{"compound": "Pca2₁ Hf0.5Zr0.5O2 with 12.5% Ti on the cation sites", "system": "uniform switching through the tetragonal structure, (001) film, ε_biax = 0%, one quasirandom Hf14Zr14Ti4O64 cell", "method": "DFT (LDA)", "remark": "not checked against measurements; the tetragonal structure is distorted", "switching barrier [meV per formula unit]": 55.6, "energy of the reversed state relative to the start, with the dopants left in place [meV per formula unit]": 2.4, "spontaneous polarization (half the charge switched along c) [μC/cm²]": 58.1}